First-principles data

Formula; Symmetry; Case; Functional; Remark; low-frequency dielectric constant; expt.
tetragonal PbTiO3; P4mm; -; RPBE+U; doubtful: it relaxed to a cell whose proportions differ from the given one's by over 8%; 25; static permittivity = 200 (tetragonal perovskite, 298 K)
Cd2MgSTe2; #44; biaxial ε∥ = +2%, (100) plane; DFT (PBE); doubtful; 11; -
pyrite-type CdS2; Pa-3; -; DFT (PBEsol); -; 14; -
CaF2; Fm-3m; -; DFT-LDA; -; 7; static permittivity = 6.7